According to PBEsol, the rutile modification of TiO$_2$ ((110) film at +0.5% biaxial strain, space group Ima2) (remark: not checked against measurements) has a lowest zone-center optical phonon frequency of the 24-atom cell without LO-TO splitting of 18 1/cm and a highest Γ-point optical phonon frequency (24-atom cell, without LO-TO splitting) of 790 1/cm.
At the RPBE//rev-vdW-DF2 level, the reaction Ni(iPr-amd)2(g) + 2 SiH4(g) → NiSi2(s) + 2 CH3CH(CH3)NC(CH3)NC(CH3)CH3(g) + 5 H2(g) (iPr-amd: N,N'-diisopropylacetamidinate) (remark: this method missed its lab check, putting depositions too far uphill) shows a ΔE$_{rxn}$ (electronic) of -0.87 eV, a reaction free energy at 200 °C with each gas at 1 bar of -3.93 eV, a reaction free energy at 300 °C with each gas at 1 bar of -4.47 eV and a reaction free energy at 400 °C with each gas at 1 bar of -5.02 eV.
According to r2SCAN, an O atom (bonded to 3 In; 3.64 Å from the defect) at an O vacancy (charge +2; the missing O was bonded to 3 In and 1 Ga; nearest metals In at 2.2 Å, Ga at 2.3 Å, In at 2.3 Å, In at 2.8 Å and Ga at 3.1 Å) in amorphous InGaO_x (In/Ga = 3/1) (remark: such values missed their lab check; a learned potential made the glass) has a ¹⁷O NMR quadrupolar coupling parameter C_Q of 3.10 MHz and an asymmetry parameter η of the electric field gradient tensor of 0.23.
At the r2SCAN+rVV10 level, the reaction Si(OH)(OtBu)3 → C12H27O4Si* + H* (by O-H scission; Si(OH)(OtBu)3 = tris(tert-butoxy)(hydroxy)silane) on pristine Mo(110) (supercell area of 1.12 nm²) (remark: this method missed its lab check on barriers; crowded by its periodic images; the adsorbed molecule has a nearly broken bond) shows an activation energy from the adsorbed state of 0.34 eV.